Computed values

We ran r2SCAN on a Zn atom (with a share of the trapped electrons; neighbours O at 1.94, 2.02 and 2.02 Å; nearest metal In at 2.66 Å; 1.62 Å from the defect) at an O vacancy (charge 0; the missing O was bonded to 1 In, 1 Ga and 2 Zn; nearest metals Zn at 1.6 Å, In at 1.9 Å, Zn at 2.3 Å, Ga at 2.5 Å and Zn at 3.2 Å) in amorphous In-Ga-Zn-O (In:Ga:Zn = 1:1:2) (remark: not checked against measurements; a learned potential made the glass; it may ionize in a larger cell; includes a lasting rearrangement of the glass; with the core hole its sign may differ) and found that its initial-state Zn 1s core-level binding energy shift relative to the Zn average in the defect-free film is 0.45 eV and its defect-induced initial-state shift in the Zn 1s binding energy of the same atom is 0.27 eV.
When nitrogen at the oxygen position complexed with an oxygen monovacancy (N_{O}–V_{O}) in β-gallium oxide in C2/m (charge +2, spin 1/2, on the O site with 4 Ga at a mean 2.01 Å and the O site with 3 Ga at a mean 1.87 Å, about C1 symmetry, nucleus: N with 3 Ga at 1.89 to 1.93 Å, part of the defect and with the most spin) is calculated with r²SCAN on HSE06 geometries, the ¹⁴N nuclear quadrupole coupling constant is 3.80 MHz and the spin-up minus spin-down electron count in the atom's Voronoi cell is 0.862 electrons.
We ran HSE06-D3(BJ)//r²SCAN+rVV10 on the etch step Cl2(g) → Cl (on its neighbour Ge) + Cl (on the site's own Ge), with the surface's Ge-Ge (the named bond) parted (the first reaction of Cl2 near the Ge-Ge back bond of (*Ge)2GeCl2; once the site has reacted with 1 Cl2) on Ge(100)(2×1)-Cl, one Cl atop each dimer atom (1.28 nm² slab cell) (remark: r2SCAN+rVV10 missed its lab check on barriers; another bond may react more easily; includes the strain of a crowded layer) and found that its activation barrier relative to the adsorbed state is 0.59 eV, its apparent activation barrier relative to the separated reactants is 0.35 eV, its reverse activation barrier, Ea,rev is 2.45 eV and its overall barrier (largest rise from any state to a later one) is 0.59 eV.
When an In atom (neighbours O at 2.02, 2.05, 2.12 and 2.18 Å; nearest metal Ga at 3.11 Å; 2.12 Å from the defect) at an O vacancy (charge +1; the missing O was bonded to 3 In and 1 Ga; nearest metals In at 2.1 Å, In at 2.1 Å, Ga at 2.4 Å, In at 2.6 Å and In at 3.6 Å) in indium gallium oxide (amorphous, 3 In per 1 Ga) is calculated with LAK on r²SCAN geometries (remark: a learned potential made the glass; it may ionize in a larger cell; this form is never the stable one in HSE06), the s-orbital spin population in the atom's PAW sphere is 0.027 electrons, the α minus β p-electron population in the atom's PAW sphere is 0.025 electrons and the local d spin magnetization in the PAW sphere is 0.010 electrons.
When the reaction Al(HCOO)3* + 3 H* (on O) → Al vacancy holding 3 H + Al(HCOO)3(g) at a top Al atom (originally bonded to 3 O) on clean α-Al2O3(0001) (1.37 nm² slab cell) is calculated with ωB97M-V//r²SCAN+rVV10 (remark: not checked against measurements), the desorption energy of the volatile etch product is 6.15 eV.
When the dissociation of adsorbed CH2C(O)CHC(CH2)O to adsorbed CH2CCHC(CH2)O and O on Sc/Si-terminated ScSi(010) (unit cell with c < a < b) is calculated with harmonic transition-state theory on RPBE//rev-vdW-DF2, the log10 of the forward rate constant in s⁻¹ at 200 °C is -6.0, the log10 of the forward rate constant in s⁻¹ at 300 °C is -2.7 and the log10 of the forward rate constant in s⁻¹ at 400 °C is -0.4.
We ran ωB97M(2)//PBE0-D3(BJ) on the gas-phase reaction Hf(NEt2)4 → Hf(NHEt)(NEt2)3 + C2H4 (remark: not checked against measurements) and found that its one-step enthalpic barrier at 298 K is 265.6 kJ/mol.
When As on Si's site next to N on O's site in α-quartz SiO2 in P3221 (charge -1, spin 1/2, about C1 symmetry) is calculated with DD-PBE0 on HSE06 geometries (remark: this charge is never the stable one), the spin population summed over all As atoms is 0.39 electrons, the spin population summed over all N atoms is 0.09 electrons, the spin population summed over all O atoms is 0.51 electrons and the spin population summed over all Si atoms is 0.01 electrons.